At the r2SCAN+SOC level, Cd_Ga in Ga2Pd3Ba in P6/mmm, hexagonal (substituted fraction x = 1/12) shows a density of states within about 0.4 eV of the Fermi energy of 0.298 states/eV per atom.

At the GGA-PBEsol level, Si_Ge in Cr3GeC in Cmcm, orthorhombic (substituted fraction x = 1/6) shows a lattice parameter a of 2.835 Å, a cell parameter along the b axis of 10.08 Å, a cell length c of 7.558 Å, a doped-site bond distance d_avg, averaged over the 8 nearest neighbours of 2.475 Å and a volume change per atom of -0.700 %.

At the GGA-PBEsol level, the (001) surface of NbNi4P2 in P42/mnm (5.3 Å film) shows a density of states within about 0.2 eV of the Fermi energy of 0.886 states/eV per atom.

At the r²SCAN level, V_Ni[0] in a sheet of NiTeS (36-atom host supercell, chemical potentials taken from the elemental phases) shows an E_f of 1.14 eV.

At the LDA level, Sn_Pt in fluorite-type Al2Pt (substituted fraction x = 1/16) shows a density of states within about 0.4 eV of the Fermi energy of 0.366 states/eV per atom.

At the MACE-MPA-0 (machine-learned potential) level, Se_Te (next to 1 Cu and 2 Pd) in CuPdTe4 in P2/m, monoclinic (substituted fraction x = 1/32) shows a ΔE_sub of 0.05 eV.

According to HISS, a neutral Ti-on-Zn antisite in Ti2NbZn in I4/mmm (36-atom cell) has a density of states within about 0.4 eV of the Fermi energy of 0.677 states/eV per atom.

At the PBEsol+DMFT level, Co4IrZr in F-43m, cubic shows a maximum PM-phase persistent d-shell moment of 0.720 μB and a highest instantaneous on-site magnetic moment of the d electrons of 1.581 μB.

At the HSE level, Mg2SrP2O8 in P-3, trigonal shows a lattice parameter a of 5.238 Å, a cell length c of 7.868 Å, a calculated density of 2.897 g/cm3, an average nearest-neighbor distance of 1.666 Å and a minimum distance between any two atoms of 1.507 Å.

According to GGA-PBEsol, Zn substituting for In in ScZrIn in P63/mmc (1 in 12) has a ΔE_sub of 0.65 eV.

At the HSE06+D3 level, a two-dimensional (2D) nanosheet of ordered In0.5Ga0.5Se in Pmma, orthorhombic (2-layer slab) shows a theoretical lowest direct bandgap of 2.101 eV and a harmonic average of the effective mass of holes over crystal directions of 3.274 mₑ.

At the GGA-PBEsol level, a neutral Mn vacancy (site 1 of 2) in Rb2Mn3S4 in C2/m (36-atom cell) (remark: not the ground state) shows a mean outward relaxation of the nearest neighbours around the defect of 0.206 Å and a max. displacement of host atoms of 0.274 Å.

At the LDA level, PbN3Br in P2_1/m, monoclinic shows a harmonic average of the effective mass of holes over crystal directions of 1.379 mₑ.

According to r²SCAN, Rh_Ni in L12 Ni3Pt in Pm-3m, cubic (substituted fraction x = 1/24) has a density of states within about 0.4 eV of the Fermi energy of 1.121 states/eV per atom, a DOS spin polarization near EF of -69.55 %, a net μ_spin per cell of 22.95 μB and a maximum atom-resolved spin moment of 0.914 μB.

According to vdW-DF2, MoCu2Cl6 in R3, rhombohedral has a theoretical bandgap of 0.00 eV.

At the r²SCAN level, W_Ta (10-fold site) in RuTa2Si2 in C2/m, monoclinic (substituted fraction x = 1/12) shows a density of states within about 0.4 eV of the Fermi energy of 0.424 states/eV per atom.